H interstitial near the amorphous HfO2/amorphous Al2O3 interface (host a-HfO2, depth from interface 2: 4.5 Å, bonded neighbors: 1 O at q = +1, 2 Hf at q = -1, Fermi level: VBM of a-HfO2, reservoir: H2 molecules) was studied in HSE06 (remark: one site in one model; not checked against measurements), where its formation energy of the +1 charge state equals -2.97 eV. The Vac_N-Si_Ga associate in wurtzite gallium nitride (spin-polarized, total moment 0 μB at charge state +2 and 1 μB at charge state +1) was studied in HSE06 (remark: the pair isn't bound at some charges; such barriers missed their lab check, and real ones can be far lower), where its electron capture barrier E_b (classical, CCD, initial charge state q = +2) equals 0.03 eV, its E_b (Marcus), electron capture, q = +2 equals 0.02 eV, its classical hole capture barrier at charge +1 from the configuration coordinate diagram equals 1.19 eV and its Marcus barrier height for hole trapping at the defect with charge +1 equals 1.01 eV.